Q: What does r2SCAN+U give for AlTiW2O8 (space group P-1, no. 2)?
A: The electron DOS effective mass is 5.0 m_e, the effective density of states for electrons at T = 300 K is 2.8e+20 per cm³, the splitting between the lowest CB and the next like-spin CB is 0.24 eV, the hole effective mass is 13 m_e, the mh* (DOS) is 11 m_e and the 300 K effective density of valence-band states NV is 8.7e+20 per cm³.

Q: What does r2SCAN give for Gd2GeO5 (space group P21/c, no. 14)?
A: The electron DOS effective mass is 0.56 m_e, the effective density of states for electrons at T = 300 K is 1.1e+19 per cm³, the splitting between the lowest CB and the next like-spin CB is 0.18 eV, the hole effective mass is 2.8 m_e, the mh* (DOS) is 3.6 m_e and the 300 K effective density of valence-band states NV is 1.7e+20 per cm³.

Task: estimate the r2SCAN+rVV10 result for Ba2AgP (space group R-3m).
Answer: electron DOS effective mass 0.83 m_e, effective density of states for electrons at T = 300 K 1.9e+19 per cm³, energy separation between the two lowest conduction bands 0.83 eV, hole effective mass 1.6 m_e, mh* (DOS) 4.6 m_e and 300 K effective density of valence-band states NV 2.5e+20 per cm³

Q: What does r2SCAN+rVV10 give for C18H14Br4N2O6 (space group P-1, no. 2)?
A: The electron DOS effective mass is 14 m_e, the effective density of states for electrons at T = 300 K is 1.3e+21 per cm³, the energy separation between the two lowest conduction bands is 1.26 eV, the hole effective mass is 5.5 m_e, the mh* (DOS) is 5.3 m_e and the 300 K effective density of valence-band states NV is 3.1e+20 per cm³.

Task: estimate the r2SCAN result for anatase-type ZrO2.
Answer: electron DOS effective mass 0.82 m_e, effective density of states for electrons at T = 300 K 1.8e+19 per cm³, energy separation between the two lowest conduction bands 0.85 eV, hole effective mass 2.2 m_e, mh* (DOS) 6.6 m_e and 300 K effective density of valence-band states NV 4.3e+20 per cm³

Q: What does r2SCAN give for BaCrO4 (space group I41/a, no. 88)?
A: The electron DOS effective mass is 5.0 m_e, the effective density of states for electrons at T = 300 K is 2.8e+20 per cm³, the energy separation between the two lowest conduction bands is 0.01 eV, the hole effective mass is 3.4 m_e, the mh* (DOS) is 7.3 m_e and the 300 K effective density of valence-band states NV is 4.9e+20 per cm³.

Q: What does r2SCAN give for Ca5Ta4O15 (space group P-3m1, no. 164)?
A: The electron DOS effective mass is 1.7 m_e, the effective density of states for electrons at T = 300 K is 5.5e+19 per cm³, the energy separation between the two lowest conduction bands is 0.00 eV, the hole effective mass is 2.3 m_e, the mh* (DOS) is 2.0 m_e and the 300 K effective density of valence-band states NV is 7.2e+19 per cm³.

Q: What does r2SCAN+rVV10 give for Sr2ZnSbAs (space group P21/m, no. 11)?
A: The electron DOS effective mass is 1.7 m_e, the effective density of states for electrons at T = 300 K is 5.6e+19 per cm³, the energy separation between the two lowest conduction bands is 0.00 eV, the hole effective mass is 0.23 m_e, the mh* (DOS) is 0.36 m_e and the 300 K effective density of valence-band states NV is 5.3e+18 per cm³.

Task: estimate the r2SCAN+U result for SrMn2CrF8 (space group Cmmm, no. 65).
Answer: electron DOS effective mass 0.61 m_e, effective density of states for electrons at T = 300 K 1.2e+19 per cm³, splitting between the lowest CB and the next like-spin CB 0.20 eV, hole effective mass 5.8 m_e, mh* (DOS) 11 m_e and 300 K effective density of valence-band states NV 9.7e+20 per cm³

Q: What does r2SCAN give for Ba3In2MoO9 (space group P-3m1)?
A: The electron DOS effective mass is 8.9 m_e, the effective density of states for electrons at T = 300 K is 6.7e+20 per cm³, the energy separation between the two lowest conduction bands is 0.08 eV, the hole effective mass is 2.9 m_e, the mh* (DOS) is 6.5 m_e and the 300 K effective density of valence-band states NV is 4.1e+20 per cm³.

Task: estimate the r2SCAN+rVV10 result for K4La3CeTe8 (space group R-3m, no. 166).
Answer: electron DOS effective mass 11 m_e, effective density of states for electrons at T = 300 K 9.5e+20 per cm³, splitting between the lowest CB and the next like-spin CB 0.00 eV, separation between the spin-up and spin-down conduction band minima 0.12 eV, mh* (DOS) 16 m_e and 300 K effective density of valence-band states NV 1.6e+21 per cm³

Q: What does r2SCAN give for BaMnCm2S5 (space group I4/mcm, no. 140)?
A: The electron DOS effective mass is 0.91 m_e, the effective density of states for electrons at T = 300 K is 2.2e+19 per cm³, the splitting between the lowest CB and the next like-spin CB is 0.41 eV, the hole effective mass is 2.1 m_e, the mh* (DOS) is 4.3 m_e and the 300 K effective density of valence-band states NV is 2.2e+20 per cm³.

Q: What does r2SCAN give for RbK2CrH6 (space group Fm-3m)?
A: The electron DOS effective mass is 2.0 m_e, the effective density of states for electrons at T = 300 K is 7e+19 per cm³, the splitting between the lowest CB and the next like-spin CB is 0.41 eV and the spacing between the uppermost valence band and the next one of like spin is 0.00 eV.

Task: estimate the r2SCAN result for K3Ca2TcO6 (space group C2/m, no. 12).
Answer: electron DOS effective mass 21 m_e, effective density of states for electrons at T = 300 K 2.5e+21 per cm³, splitting between the lowest CB and the next like-spin CB 0.76 eV, hole effective mass 7.3 m_e, mh* (DOS) 9.5 m_e and 300 K effective density of valence-band states NV 7.3e+20 per cm³

Q: What does r2SCAN+U give for KUGeO5 (space group C2/c, no. 15)?
A: The electron DOS effective mass is 5.7 m_e, the effective density of states for electrons at T = 300 K is 3.4e+20 per cm³, the splitting between the lowest CB and the next like-spin CB is 0.05 eV, the mh* (DOS) is 39 m_e, the 300 K effective density of valence-band states NV is 6.2e+21 per cm³ and the spacing between the uppermost valence band and the next one of like spin is 1.08 eV.

Task: estimate the r2SCAN result for K3PdRh3O8 (space group R-3m).
Answer: electron DOS effective mass 4.7 m_e, effective density of states for electrons at T = 300 K 2.6e+20 per cm³, energy separation between the two lowest conduction bands 0.10 eV, hole effective mass 11 m_e, mh* (DOS) 19 m_e and 300 K effective density of valence-band states NV 2.1e+21 per cm³

Task: estimate the r2SCAN result for Li2ZrWN4 (space group Pmn21).
Answer: electron DOS effective mass 2.6 m_e, effective density of states for electrons at T = 300 K 1.1e+20 per cm³, energy separation between the two lowest conduction bands 0.17 eV, hole effective mass 1.7 m_e, mh* (DOS) 4.6 m_e and 300 K effective density of valence-band states NV 2.5e+20 per cm³

Task: estimate the r2SCAN result for PbTa3(PO4)6 (space group R3, no. 146).
Answer: electron DOS effective mass 4.6 m_e, effective density of states for electrons at T = 300 K 2.5e+20 per cm³, splitting between the lowest CB and the next like-spin CB 1.86 eV, separation between the spin-up and spin-down conduction band minima 1.95 eV, hole effective mass 12 m_e and mh* (DOS) 7.3 m_e

Q: What does r2SCAN+rVV10 give for La3AlSe6 (space group Cmc21, no. 36)?
A: The electron DOS effective mass is 1.5 m_e, the effective density of states for electrons at T = 300 K is 4.7e+19 per cm³, the energy separation between the two lowest conduction bands is 0.43 eV, the hole effective mass is 1.4 m_e, the mh* (DOS) is 2.1 m_e and the 300 K effective density of valence-band states NV is 7.6e+19 per cm³.

Q: What does r2SCAN+U give for LiVF4 (space group P21/c)?
A: The electron DOS effective mass is 22 m_e, the effective density of states for electrons at T = 300 K is 2.5e+21 per cm³, the splitting between the lowest CB and the next like-spin CB is 0.00 eV, the separation between the spin-up and spin-down conduction band minima is 1.23 eV, the hole effective mass is 9.7 m_e and the mh* (DOS) is 8.3 m_e.

Task: estimate the r2SCAN+U result for Ba2CoSi2O7 (space group P-421m, no. 113).
Answer: electron DOS effective mass 2.3 m_e, effective density of states for electrons at T = 300 K 8.8e+19 per cm³, splitting between the lowest CB and the next like-spin CB 0.00 eV, hole effective mass 15 m_e, mh* (DOS) 12 m_e and 300 K effective density of valence-band states NV 1e+21 per cm³

Task: estimate the r2SCAN+rVV10 result for C11H13NO2 (space group C2, no. 5).
Answer: electron DOS effective mass 5.0 m_e, effective density of states for electrons at T = 300 K 2.8e+20 per cm³, energy separation between the two lowest conduction bands 0.28 eV, hole effective mass 3.7 m_e, mh* (DOS) 4.7 m_e and 300 K effective density of valence-band states NV 2.6e+20 per cm³

Q: What does r2SCAN give for CdZnF4 (space group I41/a, no. 88)?
A: The electron DOS effective mass is 0.43 m_e, the effective density of states for electrons at T = 300 K is 7e+18 per cm³, the energy separation between the two lowest conduction bands is 4.61 eV, the hole effective mass is 8.0 m_e, the mh* (DOS) is 16 m_e and the 300 K effective density of valence-band states NV is 1.6e+21 per cm³.

Task: estimate the r2SCAN result for Rb3Ac(AsO4)2 (space group P-3m1).
Answer: electron DOS effective mass 0.43 m_e, effective density of states for electrons at T = 300 K 7.1e+18 per cm³, energy separation between the two lowest conduction bands 1.67 eV, hole effective mass 6.3 m_e, mh* (DOS) 11 m_e and 300 K effective density of valence-band states NV 9.3e+20 per cm³